Q: What does r2SCAN meta-GGA give for cubic MgPtAuZn (F-43m)?
A: The permittivity at 633 nm (ε1) is -11 and the permittivity at 633 nm (ε2) is 6.8.

Q: What does r2SCAN meta-GGA give for monoclinic Sc6BiAs2Se3 (C2/m)?
A: The bulk modulus is 80 GPa.

Task: estimate the r2SCAN meta-GGA result for AgNbF6 (R-3).
Answer: nearest neighbours (Nb–F) 1.91 Å and nearest neighbours (Ag–F) 2.44 Å

Q: What does HSE06 hybrid DFT give for tetragonal LiMnInF6 (P42nm)?
A: The computed band gap is 4.01 eV.

Task: estimate the r²SCAN+rVV10 result for monoclinic NiPdTaTe3 (P21/m).
Answer: colour CIELAB (L*) 70, colour CIELAB (a*) 1, colour CIELAB (b*) -1 and colour CIELAB (C*) 1

Task: estimate the r2SCAN meta-GGA result for orthorhombic ZrZnAl4 (Cmmm).
Answer: field gradient Vzz (Zr) 0.44 ×10²¹ V/m², field gradient's asymmetry (Zr) 0.97, quadrupole coupling size (Zr) 1.87 MHz, highest NQR line (Zr) 0.498 MHz, field gradient Vzz (Zn) 5.58 ×10²¹ V/m² and field gradient's asymmetry (Zn) 0.05

Q: What does r²SCAN+rVV10 give for monoclinic Ba7Bi4O (C2/m)?
A: The electron mass (at 5° from a) is 0.59 m_e, the electron mass (at 5° from the normal to the ab plane) is 2.2 m_e and the electron mass (along b) is 2.2 m_e.

Q: What does r2SCAN meta-GGA give for monoclinic VCr2Pd8 (C2/m)?
A: The energy of formation is -0.19 eV per atom.

Q: What does r2SCAN meta-GGA give for tetragonal LaY2Pt2 (P4/mbm)?
A: The electrons per atom (filled shells, La 5d) is 2.4, the band centre from the Fermi level (filled shells, La 5d) is -2.06 eV, the electrons per atom (filled shells, La 4f) is 0.2, the band centre from the Fermi level (filled shells, La 4f) is -2.22 eV, the electrons per atom (filled shells, Y 4d) is 1.9 and the band centre from the Fermi level (filled shells, Y 4d) is -2.45 eV.

Task: estimate the r2SCAN meta-GGA result for tetragonal LaRu2Zn2B (P4/mmm).
Answer: plasma frequency 3.20 eV, rms Fermi velocity 3.84 ×10⁵ m/s, resistivity times mean free path 20.6 ×10⁻¹⁶ Ω m², lowest plasma frequency 3.15 eV, highest plasma frequency 3.30 eV and resistivity times mean free path along best axis 19.8 ×10⁻¹⁶ Ω m²

Task: estimate the r2SCAN meta-GGA result for Sc2ZnIn5 (Amm2).
Answer: electrons per atom (filled shells, Sc 3d) 2.0, band centre from the Fermi level (filled shells, Sc 3d) -1.78 eV, electrons per atom (filled shells, Zn 3d) 10, band centre from the Fermi level (filled shells, Zn 3d) -7.55 eV, electrons per atom (filled shells, In 5s) 1.1 and band centre from the Fermi level (filled shells, In 5s) -5.78 eV

Task: estimate the r2SCAN meta-GGA result for tetragonal Ta2NbRh3 (P4/mmm).
Answer: mean Bader charge (Ta) 1.09 e, mean Bader charge (Nb) 1.02 e and mean Bader charge (Rh) -1.07 e

Task: estimate the r²SCAN+rVV10 result for tetragonal Ba4Co2S4I5 (I4/m).
Answer: magnetisation 0.024 T

Q: What does r2SCAN meta-GGA give for tetragonal YSc2AlC (P4/mmm)?
A: The shear modulus is 80.4 GPa, the Young's modulus is 189 GPa, the Poisson ratio is 0.17, the density is 3.62 g/cm³, the hydrostatic bulk modulus is 96.9 GPa and the universal anisotropy index is 0.07.

Task: estimate the HSE06 hybrid DFT result for orthorhombic Sr2(AsO4)Br (Pbcm).
Answer: computed least direct gap 5.17 eV and computed band gap with spin-orbit coupling 5.14 eV

Task: estimate the r2SCAN meta-GGA result for cubic TiPtSi (F-43m).
Answer: electron density of states mass 1.3 m_e, effective density of conduction states at 300 K 3.7e+19 per cm³, distance to the next conduction band 0.31 eV, hole mass 1.2 m_e, hole density of states mass 5.7 m_e and effective density of valence states at 300 K 3.4e+20 per cm³